DFT results

1. SrNbPSe₂ (P4/mmm, tetragonal): SevenNet-l3i5 (machine-learned potential) elastic constant C44 5.63 GPa, Poisson's ratio (Hill average) 0.387